Simulation summary

Crystal & Symmetry & Functional & Remark & Result \\
\hline
Zr4Ge3Si5 & Amm2, orthorhombic & r²SCAN & - & formation energy with respect to competing phases 8 meV per atom; E_coh 5.46 eV/atom; density of states at the Fermi level 0.22 per eV per atom \\
Mg2ZnN2 & I4/mmm, tetragonal & r²SCAN & - & formation energy with respect to competing phases -17 meV per atom \\
MgIn2(P2S6)2 & P2 & r²SCAN+rVV10 & - & formation energy with respect to competing phases 14 meV per atom; E_coh 3.66 eV/atom \\
TcB3O8 & P21 & r²SCAN+rVV10 & - & formation energy with respect to competing phases 70 meV per atom \\
Pb2Sc5Zr2N6 & P63/mmc, hexagonal & r²SCAN+rVV10 & - & formation energy with respect to competing phases 77 meV per atom \\
PbGeO4 & I41/a, tetragonal & r²SCAN & with spin-orbit coupling & formation energy with respect to competing phases 81 meV per atom \\
Pb12O17 & P1 & r²SCAN & with spin-orbit coupling & formation energy with respect to competing phases 31 meV per atom \\
Th2Rh2Pt4Ga & C2/m, monoclinic & r²SCAN & with spin-orbit coupling & formation energy with respect to competing phases 41 meV per atom \\
Ti10NbV17S48 & C2/m, monoclinic & r²SCAN & - & formation energy with respect to competing phases 23 meV per atom \\
MgTe & P63/mmc, hexagonal & r²SCAN+rVV10 & - & formation energy with respect to competing phases 27 meV per atom \\
LiMgScNb6O11 & P21/m, monoclinic & r²SCAN & - & formation energy with respect to competing phases 26 meV per atom \\
W4Mo4Re3Si22 & C2/m, monoclinic & r²SCAN & with spin-orbit coupling & formation energy with respect to competing phases 41 meV per atom \\